DFT results

| compound | case | theory | remark | result |
|---|---|---|---|---|
| anation of [In(H₂O)₆]³⁺ by C₃H₃N₂⁻ in aqueous medium to yield [In(C₃H₄N₂)(OH)(H₂O)₄]²⁺ and H₂O | ligand, in any protonation state: pyrazole | LC-ωPBE-D3(BJ)/SMD//B3LYP-D4 with no outer waters | the same calculation in ωB97M-V/SMD missed its lab check; the method's mean absolute error on like measurements is 8.8 log units | base-10 logarithm of the binding constant K at 25 °C 25.9 |
| amorphous InGaZnO4 (cooled at 3 K/ps) | hydroxyl's O at interstitial H (charge +1) | r2SCAN with half a core hole | such values missed their lab check; a learned potential made the glass; most sites include a lasting rearrangement of the glass | site-averaged oxygen K-edge X-ray absorption centroid shift (15 sites, each referenced to the same atom without the defect) 1.42 eV; minimum signed shift among 15 sites of the O K-edge NEXAFS centroid from that of the same atom in the defect-free cell 0.99 eV; maximum signed shift among 15 sites of the O K-edge NEXAFS centroid from that of the same atom in the defect-free cell 1.90 eV; SD (1σ) of the shift in O K-edge XANES centroid energy over 15 sites 0.25 eV |
| gaseous [InI3]2 | name: indium triiodide dimer | PBE0-D3(BJ)//ωB97X-D3(BJ) | not checked against measurements | vertical ionisation energy (VIE) 8.73 eV; adiabatic ionisation energy to the rearranged cation 8.28 eV; EA_adiab 2.76 eV |
| gas-phase decomposition of the OAc⁻ anion to CH₃⁻ and neutral CO₂ | parent molecule: the neutral radical of the acetato ligand | ωB97M-V//ωB97X-D3(BJ) | not checked against measurements | dissociation energy D_0 2.56 eV |
| CF₃⁺ + ZnH + 2e⁻ fragmentation channel of gas-phase ZnH(CF₃) under electron impact | - | CCSD(T)//ωB97X-D3(BJ) | not checked against measurements | thermodynamic threshold energy at 0 K 12.36 eV |
| reaction of HF with Ga(OH)₂(H₂O)–PH₂ (model compound for GaP) that cleaves the Ga–P linkage in aqueous solution | no further explicit waters, etchant at 1 mol/L, a path on which the metal first binds the new group | ωB97M-V/C-PCM//B3LYP-D4 | this method missed its lab check; includes the metal's uptake of water; the metal may hold too few waters | G_rel of the reactant complex (RC) at 25 °C, with the infinitely separated reactants set to zero -11.6 kJ mol⁻¹; first transition-state free energy with respect to infinitely separated reactants (gallium–fluorine bond formation and hydrogen transfer, 25 °C) 18.4 kJ mol⁻¹; relative free energy ΔG of IM1 at 25 °C (bond still intact, new ligand other than water at the metal centre, separated reactants taken as zero) -44.7 kJ mol⁻¹; G(TS2, 2 H transfers) − G(separated reactants) at 25 °C 37.5 kJ mol⁻¹; ΔG(IM2) relative to isolated reactants (bond unbroken, new metal-bound group other than H₂O, T = 25 °C) -24.4 kJ mol⁻¹; free energy of the third transition state (Ga-P bond breaking) with respect to the isolated reactants at 25 °C 3.1 kJ mol⁻¹ |
| In-doped wurtzite GaN with In on 33.3% of cation sites | fully relaxed, single Ga₃₂In₁₆N₄₈ SQS | r2SCAN+rVV10 | - | average effective coordination number of Ga 4.0; mean bond length around Ga 1.960 angstrom; average effective coordination number of In 4.0; mean bond length around In 2.130 angstrom; average effective coordination number of N 3.8; mean bond length around N 1.999 angstrom |
| amorphous In-Ga oxide (In:Ga = 1:5) | In atom (neighbours O at 2.00, 2.02, 2.13, 2.22, 2.55 and 2.57 Å; nearest metal Ga at 3.17 Å), defect-free, quenched sample 2 | DFT-r2SCAN | not checked against measurements; a learned potential made the glass | In 1s BE shift (initial state only) vs. mean In BE of the defect-free film 0.06 eV |